| Formula | Space group | Functional | Remark | Result |
|---|---|---|---|---|
| Zr$_{4}$N(010) surface | Cmce | DFT (r2SCAN) | on (010), next to Zr | energy of H2's fragments side by side in r2SCAN -2.14 eV |
| GaSm$_{3}$O$_{6}$ | Cmc2$_{1}$ | DFT (r2SCAN) | - | density 7.16 g/cm³; energy above competing phases -17 meV/atom |